Calculated properties

Compound, Space group, Method, Result
La4Ru2Cu intermetallic, Cm, r2SCAN, ⟨V_Bader⟩(La) 27.1 Å³; ⟨V_Bader⟩(Ru) 28.1 Å³; ⟨V_Bader⟩(Cu) 26.5 Å³
ZnInPS, R3m, r2SCAN, ⟨V_Bader⟩(Zn) 14.8 Å³; ⟨V_Bader⟩(In) 20.2 Å³; ⟨V_Bader⟩(P) 27.7 Å³; ⟨V_Bader⟩(S) 29.1 Å³